{"formula": "Th3P4-type Th₃Sb₄", "case": "germanium dopant on an antimony site, 1 out of 16", "xc": "PET-OMat-S (machine-learned potential)", "ΔE_sub [eV]": 0.53}